Computed values

1. thermal ALD of Mo on Mo(321) from MoCp(CO)2(NO), then O3, then H2, doses: 10 Pa for 2 s then 100 Pa for 10 s then 100 Pa for 10 s, with 5 s purges: a mean-field microkinetic model on rev-vdW-DF2 (worse than guessing on published processes) (remark: this model missed its lab check; every site acts as a step edge in the model; the model has no sink for the precursor's carbon, so any that stays limits growth; no sign that the precursor is stable; saturation is unsure, as dense layers rebuild the surface; rests on which adsorbates are assumed to crowd each other; the precursor may go on decomposing, so the real window may end far lower; the film may be impure; by-products leave only because the model's crowding weakens their binding) highest temperature of the ALD window, scanned from 50 to 400 °C 400 °C
2. amorphous InGaZnO4 of low density (4.75 g/cm³), Ga atom (neighbours O at 1.79, 1.82, 1.85 and 1.95 Å; nearest metal Zn at 3.12 Å), defect-free, quenched sample 4: r2SCAN ΔSCF (remark: not checked against measurements; a learned potential made the glass) ΔE_B(Ga 2p) with respect to the pristine-film Ga average 0.23 eV
3. amorphous HfO2 film surface with an areal OH density of 6.7/nm², reaction MoCl5 → MoCl4* + Cl*, in-plane cell area 1.19 nm², pressure of the gas 10 Pa: transition-state theory on optB88-vdW//r2SCAN+rVV10 (remark: r2SCAN+rVV10 missed its lab check on sticking probabilities; includes a rearrangement of the surface; one patch of a glass that a learned potential made; other bonds change too) log10 of net reaction events per site per second at 150 °C, disregarding competing reactions 4.2, log10 of net reaction events per site per second at 250 °C, disregarding competing reactions 4.1, log10 of net reaction events per site per second at 350 °C, disregarding competing reactions 4.1, log10 of net reaction events per site per second at 450 °C, disregarding competing reactions 3.9
4. Si(100)-(2×1), with one NH2 and one H on each dimer, and every NH2 on the same side of the row, band of the rock of NH2 bonded to Hf and Si (one mode per cell) at the reacting site after the step N-H* + HfCl4 → N-HfCl3* + HCl, 1.2 nm² cell: DFT-PBEsol (remark: not checked against measurements; the product may have lower forms; rough, from few k-points) I_IR per cell (in-plane, x + y) 130 km/mol
5. InP in #216, Ge_P substitutional defect at a 30° Shockley partial with P core, Burgers vector 1/6⟨112⟩, line along ⟨110⟩, glide plane (111), core structure: glide set, with its core atoms paired along the line, one defect per 16.7 Å of line: HSE06 on r2SCAN geometries (remark: the same calculation in r2SCAN missed its lab check in Si; includes the potential of a charged line, which depends on the cell) dislocation binding energy of the defect with charge -1, positive if attractive 0.65 eV
6. elementary step CH2CHC(C)O* + O* → CHCHC(C)O* + OH* on Ru(10-15): r2SCAN+rVV10//rev-vdW-DF2 (remark: not checked against measurements) ΔE of reaction with adsorbates at infinite separation 0.44 eV
7. Zn4SeS3 in P-43m, As on Se's site, an ordered alloy: DD-RSH-CAM (remark: a charge may not be stable; this method missed its lab check) highest stable charge state 3 e
8. PtI2⁻ formation by electron attachment to gas-phase PtI3 with loss of a neutral iodine atom: B2GP-PLYP-D3(BJ)//ωB97X-D3(BJ) (remark: not checked against measurements; includes a large, rough spin-orbit shift) E_th (thermochemical, 0 K) -1.86 eV